First-principles data

| Compound | Space group | System | Functional | Remark | Result |
|---|---|---|---|---|---|
| Cu3VTe3Se | R3m, rhombohedral | - | r²SCAN | the magnetic order is undecided | maximum on-site magnetic moment 0.33 μ_B; saturation magnetisation μ_0M_s 0.00 T; unsigned degree of spin polarisation at E_F 51 %; energy of the lowest non-ferromagnetic order relative to the ferromagnetic state 1 meV per magnetic atom |
| Ta24InSe7 | P4mm, tetragonal | - | r²SCAN+rVV10 | - | formation energy from the elements -0.34 eV atom⁻¹ |
| ZnMoN2(10-10) surface | P63mc, hexagonal | - | r²SCAN | - | workfunction 4.81 eV |
| Mo3O2S4 | Cm, monoclinic | - | evGW0 from r²SCAN | - | minimum vertical QP gap in eigenvalue-only self-consistent GW with fixed W (evGW0) 1.64 eV |
| SrCa2Cd2As2Se2 | R-3m, rhombohedral | - | HSE | - | calculated smallest direct band-gap energy E_g,dir 1.80 eV |
| Ta2MoHg | P4/nmm, tetragonal | - | GGA-PBEsol | - | shear modulus of elasticity 37 GPa; modulus of elasticity in tension 104 GPa |
| LiCd2Al5Te10 | C2 | - | HSE | - | calculated E_gap 2.58 eV |
| Mg3In28CrN32 | P3m1, trigonal | - | r²SCANh | - | mass density 6.54 g/cm³; ΔE vs. competing phases 29 meV/atom |
| Cu3Ga | I4/mmm | element: Cu | r²SCAN, with a core hole | - | mean Cu 2p3/2 core-level binding energy from core-hole calculations 933.21 eV; span of 2p3/2 XPS binding energies over all copper sites 0.02 eV |
| ordered ZrNiSn0.25Ge0.75(310) surface | P-43m, cubic | no spin | r²SCAN+rVV10 | may be polar | specific surface energy 2.47 J/m2 |
| Gd8RhTa7O32 | P1, triclinic | - | r²SCAN | the magnetic order is undecided | net magnetic moment μ 0.04 μB per atom |
| Na3Ba2Th3F18 | Im-3m | - | r²SCAN | - | volume 15.2 Å^3/atom |